Calculated properties

* Ge2CdS2Te (space group P-3m1): r2SCAN average electron effective mass 0.17 mₑ
* C4H16Cl6N2Pt (space group Immm), -2.4% uniaxial deformation along [100]: r2SCAN+D3(BJ) (remark: doubtful) average electron effective mass 1.58 mₑ
* potassium tantalate (space group Cmmm): HSE06 average electron effective mass 0.47 mₑ [measured: KTaO3 (Pm-3m): electron mass 0.5 m_e (density-of-states, degenerate n-type, Schottky barrier tunnelling)]
* LaCrH6 (space group R-3m): r2SCAN+rVV10 (remark: not the ground state) average electron effective mass 0.45 mₑ
* RbCsSc2S4 (space group P-6m2): r2SCAN average electron effective mass 0.63 mₑ
* Ca2Al2Te5 (space group P-3m1): r2SCAN+D3(BJ) average electron effective mass 0.18 mₑ
* cadmium selenide (space group R-3m): GLLB-SC average electron effective mass 0.12 mₑ [measured: CdSe (phase not stated): electron mass 0.13 m_e (300 K, zincblende and wurtzite not distinguished)]
* SrY2Se4 (space group P2/m): LDA average electron effective mass 0.42 mₑ
* SnCdSe2 (space group P3m1), constrained to the PbCdSe2 lattice: PBEsol average electron effective mass 0.20 mₑ
* C28H30O2S2 (space group P-1), under an applied pressure of 1.5 GPa: r2SCAN+D3(BJ) average electron effective mass 1.36 mₑ
* BaHfAsPO8 (space group Cm), +0.8% biaxial strain in the (100) plane: mBJ (remark: doubtful) average electron effective mass 1.44 mₑ
* Ga7AlTe3Se5 (space group P3m1), (0001) biaxial strain, ε = -0.75%: r2SCAN+D3(BJ) average electron effective mass 0.54 mₑ
* GaBN2 (space group R3m): AM05 average electron effective mass 0.43 mₑ
* scandium(III) selenide (space group Fddd), -1.5% uniaxial deformation along [001]: LDA (remark: doubtful) average electron effective mass 0.40 mₑ
* MgZn3Se3Te (space group Imm2): PBEsol average electron effective mass 0.11 mₑ
* MgHgSi2P4 (space group I-4): PBEsol average electron effective mass 0.27 mₑ
* scandium phosphate (space group P6_222), constrained to the AlPO4 lattice: HSE06 average electron effective mass 0.61 mₑ
* ordered W0.25Mo0.75Se2 (space group P-6m2), (0001) biaxial strain, ε = -2%: r2SCAN+D3(BJ) average electron effective mass 0.51 mₑ
* Al5P2AsSb2 (space group Imm2): r2SCAN+D3(BJ) (remark: doubtful) average electron effective mass 0.29 mₑ
* Sn2Ta2O7 (space group C2/m), under biaxial strain of +3% in the (001) plane, other dimensions fixed: PBEsol average electron effective mass 1.04 mₑ
* Al3GaGe4Se4 (space group R-3m): HLE16 average electron effective mass 0.22 mₑ
* LaOsSbO6 (space group P312): vdW-DF-cx (remark: doubtful: the gap is so narrow that the bands may be inverted) average electron effective mass 1.12 mₑ
* C2H6Cl5SeTa (space group Cmc2_1), under an applied pressure of 0.5 GPa: rVV10 (remark: doubtful) average electron effective mass 3.95 mₑ
* C18H4F4N4Se4 (space group P-1): r2SCAN+D4 (remark: doubtful) average electron effective mass 2.09 mₑ